Computed values

- InGaZnO4 quenched into the amorphous state at 270 K ps⁻¹, Ga atom (bonded to 4 O at 1.79 to 1.89 Å) (the higher in coupling of 2 such), defect-free, melt-quenched sample 2: r²SCAN (remark: such values missed their lab check; a learned potential made the glass; the sign means little, as η is near 1) quadrupole coupling C_Q of ⁷¹Ga 23.5 MHz, field-gradient asymmetry η 0.92
- Ga2O3 in the amorphous state, Ga atom (bonded to 4 O; 3.23 Å from the defect) at an O vacancy holding two H (charge +2; as one H on metal and a hydroxyl; the missing O was bonded to 3 Ga; nearest metals Ga at 1.8 Å, Ga at 1.9 Å, Ga at 2.4 Å, Ga at 3.1 Å and Ga at 3.5 Å): HSE06 on r²SCAN geometries (remark: such values missed their lab check; a learned potential made the glass) quadrupole coupling C_Q of ⁷¹Ga 14.8 MHz
- Ga-Zn-O in the amorphous phase (Ga:Zn at. ratio 1:5), Ga atom (bonded to 4 O; to 5 O without the defect; 2.33 Å from the defect) at an O vacancy (charge 0; the missing O was bonded to 1 Ga and 3 Zn; nearest metals Zn at 1.3 Å, Zn at 1.6 Å, Zn at 1.8 Å, Ga at 2.3 Å and Zn at 3.3 Å): LAK on r²SCAN geometries (remark: such values missed their lab check; a learned potential made the glass; the sign means little, as η is near 1) quadrupole coupling C_Q of ⁷¹Ga 11.2 MHz
- In-Ga-O in the amorphous phase (In:Ga at. ratio 1:1), Ga atom (bonded to 4 O; 2.65 Å from the defect) at an O vacancy (charge 0; the missing O was bonded to 1 In and 3 Ga; nearest metals In at 1.5 Å, Ga at 1.6 Å, Ga at 2.7 Å, Ga at 2.7 Å and Ga at 3.1 Å): LAK on r²SCAN geometries (remark: such values missed their lab check; a learned potential made the glass; includes a lasting rearrangement of the glass) quadrupole coupling C_Q of ⁷¹Ga -22.3 MHz
- amorphous indium gallium zinc oxide with an atomic ratio of In:Ga:Zn = 1:2:1, Ga atom (bonded to 5 O at 1.85 to 2.13 Å), defect-free, melt-quenched sample 4: HSE06 on r²SCAN geometries (remark: such values missed their lab check; a learned potential made the glass) quadrupole coupling C_Q of ⁷¹Ga 22.1 MHz
- amorphous indium gallium zinc oxide with an atomic ratio of In:Ga:Zn = 2:3:1, Ga atom (bonded to 4 O; 3.82 Å from the defect) at an O vacancy holding one H (charge -1; as H on metal; the missing O was bonded to 2 In and 1 Ga; nearest metals Ga at 1.8 Å, In at 2.2 Å, In at 2.2 Å, Ga at 3.4 Å and In at 3.5 Å): LAK on r²SCAN geometries (remark: such values missed their lab check; a learned potential made the glass; it may ionize in a larger cell; metals trap two of the electrons, and in HSE06 such forms are almost never as stable as charge +1; includes a lasting rearrangement of the glass; the sign means little, as η is near 1) quadrupole coupling C_Q of ⁷¹Ga -14.7 MHz
- In-Ga-O in the amorphous phase (In:Ga at. ratio 1:5), Ga atom (bonded to 6 O; 3.68 Å from the defect) at interstitial H (charge -1; as H on metal; nearest metals Ga at 1.5 Å, Ga at 2.5 Å, In at 2.5 Å, Ga at 3.0 Å and Ga at 3.2 Å): HSE06 on r²SCAN geometries (remark: such values missed their lab check; a learned potential made the glass; usually not the lowest form at this charge; includes a lasting rearrangement of the glass; the sign means little, as η is near 1) quadrupole coupling C_Q of ⁷¹Ga -7.7 MHz
- amorphous indium gallium zinc oxide with an atomic ratio of In:Ga:Zn = 2:1:1, Ga atom (bonded to 4 O at 1.81 to 1.88 Å), defect-free, melt-quenched sample 1: HSE06 on r²SCAN geometries (remark: such values missed their lab check; a learned potential made the glass) quadrupole coupling C_Q of ⁷¹Ga 12.0 MHz
- amorphous indium gallium zinc oxide with an atomic ratio of In:Ga:Zn = 1:4:1, Ga atom (bonded to 4 O; 3.19 Å from the defect) at interstitial H (charge -1; as a hydroxyl; nearest metals Ga at 2.4 Å, Ga at 2.5 Å, In at 2.6 Å, Ga at 2.7 Å and In at 2.9 Å): LAK on r²SCAN geometries (remark: such values missed their lab check; a learned potential made the glass; metals trap two of the electrons, and in HSE06 such forms are almost never as stable as charge +1; includes a lasting rearrangement of the glass) quadrupole coupling C_Q of ⁷¹Ga 10.1 MHz